Computed values

3C polytype of SiC (F-43m) with arsenic substituting for 3.7% of the carbon at a dopant density of 1.8×10²¹ cm⁻³, without spin-orbit coupling, periodic arrangement of neutral dopant atoms, undoped bulk r2SCAN cell dimensions | DFT (r2SCAN) (remark: not checked against measurements) | calculated E$_g$ (undoped host): 1.720 eV
gaseous BEt2Cl, name: chlorodiethylborane | binary-encounter-Bethe (BEB) theory on Hartree-Fock orbitals with an ωB97M-V threshold (remark: not checked against measurements) | Maxwellian EII rate coefficient at kT_e = 2 eV: 2.2e-16 m³/s | Maxwellian EII rate coefficient at kT_e = 3 eV: 2.2e-15 m³/s | Maxwellian EII rate coefficient at kT_e = 5 eV: 1.7e-14 m³/s | Maxwellian EII rate coefficient at kT_e = 10 eV: 1e-13 m³/s
(101) surface of α-cristobalite SiO$_2$ with 4.9 single silanols per nm², after replacing 0.6 OH per nm² with Cl, A = 1.63 nm² per surface cell | HSE06//r²SCAN+rVV10 | VBM position of the slab on the absolute vacuum scale: -9.16 eV | slab E$_C$ relative to the vacuum level: -1.42 eV
clean Ge(111)-2×2 with adatoms, neutral As atom on Ge's site, 1.66 nm² cell | r²SCAN+rVV10 | mean length of the As atom's bonds to the host (in an adatom's place): 2.67 Å | mean length of the As atom's bonds to the host (in the top atomic layer (a threefold site)): 2.46 Å | ⟨d(As–host)⟩ for As in atomic layer 2: 2.55 Å | average bond distance ⟨r⟩ to the surrounding host atoms for As in the third atomic plane: 2.45 Å | d$_{avg}$ of the As–host bonds with As in atomic layer 6: 2.48 Å